Simulation summary

r2SCAN+U gives RbMnGaF6 (space group P312) an average volume of rubidium atoms by Bader partitioning of 27.2 Å³, an average volume of manganese atoms by Bader partitioning of 10.5 Å³, an average volume of gallium atoms by Bader partitioning of 6.5 Å³ and an average volume of fluorine atoms by Bader partitioning of 16.2 Å³. r2SCAN predicts that Ta5Mn4Pd (space group P4/mmm) has an average volume of tantalum atoms by Bader partitioning of 14.6 Å³, an average volume of manganese atoms by Bader partitioning of 13.5 Å³ and an average volume of palladium atoms by Bader partitioning of 18.9 Å³. r2SCAN+rVV10 gives C8H17NO8 (space group P-1) an average volume of carbon atoms by Bader partitioning of 6.5 Å³, an average volume of hydrogen atoms by Bader partitioning of 4.3 Å³, an average volume of oxygen atoms by Bader partitioning of 16.4 Å³ and an average volume of nitrogen atoms by Bader partitioning of 10.4 Å³. r2SCAN+U predicts that Li2YbVF8 (space group I-4) has an average volume of lithium atoms by Bader partitioning of 3.0 Å³, an average volume of ytterbium atoms by Bader partitioning of 11.3 Å³, an average volume of vanadium atoms by Bader partitioning of 7.8 Å³ and an average volume of fluorine atoms by Bader partitioning of 12.7 Å³. r2SCAN gives Sc2MoAl3 (space group R-3m) an average volume of scandium atoms by Bader partitioning of 12.4 Å³, an average volume of molybdenum atoms by Bader partitioning of 30.6 Å³ and an average volume of aluminum atoms by Bader partitioning of 17.7 Å³. r2SCAN gives Mn3Pd3Pt2 (space group Cmmm) an average volume of manganese atoms by Bader partitioning of 10.6 Å³, an average volume of palladium atoms by Bader partitioning of 16.0 Å³ and an average volume of platinum atoms by Bader partitioning of 19.3 Å³. r2SCAN+U gives CsNpO2(CO3) (space group P63/mmc) an average volume of cesium atoms by Bader partitioning of 35.7 Å³, an average volume of neptunium atoms by Bader partitioning of 15.9 Å³, an average volume of carbon atoms by Bader partitioning of 3.5 Å³ and an average volume of oxygen atoms by Bader partitioning of 16.3 Å³. r2SCAN+rVV10 predicts that RbSnF3 (space group Pmmn) has an average volume of rubidium atoms by Bader partitioning of 25.8 Å³, an average volume of tin atoms by Bader partitioning of 27.3 Å³ and an average volume of fluorine atoms by Bader partitioning of 16.6 Å³. r2SCAN predicts that ZnPtSbO6 (space group P-31c) has an average volume of zinc atoms by Bader partitioning of 9.2 Å³, an average volume of platinum atoms by Bader partitioning of 11.8 Å³, an average volume of antimony atoms by Bader partitioning of 9.2 Å³ and an average volume of oxygen atoms by Bader partitioning of 11.9 Å³. r2SCAN+rVV10 gives Rb3GaBi2 (space group Ibam) an average volume of rubidium atoms by Bader partitioning of 34.8 Å³, an average volume of gallium atoms by Bader partitioning of 22.3 Å³ and an average volume of bismuth atoms by Bader partitioning of 62.2 Å³. r2SCAN+rVV10 predicts that RbNpS3 (space group Pm-3m) has an average volume of rubidium atoms by Bader partitioning of 27.6 Å³, an average volume of neptunium atoms by Bader partitioning of 18.0 Å³ and an average volume of sulfur atoms by Bader partitioning of 30.9 Å³. r2SCAN gives Zr3Zn2O (space group P4132) an average volume of zirconium atoms by Bader partitioning of 16.2 Å³, an average volume of zinc atoms by Bader partitioning of 18.9 Å³ and an average volume of oxygen atoms by Bader partitioning of 10.4 Å³. r2SCAN+U predicts that Ag2FeF6 (space group C2/m) has an average volume of silver atoms by Bader partitioning of 16.5 Å³, an average volume of iron atoms by Bader partitioning of 7.2 Å³ and an average volume of fluorine atoms by Bader partitioning of 13.8 Å³. r2SCAN gives NiPtCuZn (space group F-43m) an average volume of nickel atoms by Bader partitioning of 11.4 Å³, an average volume of platinum atoms by Bader partitioning of 18.2 Å³, an average volume of copper atoms by Bader partitioning of 10.5 Å³ and an average volume of zinc atoms by Bader partitioning of 10.2 Å³. r2SCAN gives AcIrH4 (space group C2/c) an average volume of actinium atoms by Bader partitioning of 22.9 Å³, an average volume of iridium atoms by Bader partitioning of 23.8 Å³ and an average volume of hydrogen atoms by Bader partitioning of 6.5 Å³. r2SCAN predicts that IrGa2Sn (space group Cmcm) has an average volume of iridium atoms by Bader partitioning of 21.8 Å³, an average volume of gallium atoms by Bader partitioning of 15.2 Å³ and an average volume of tin atoms by Bader partitioning of 18.7 Å³.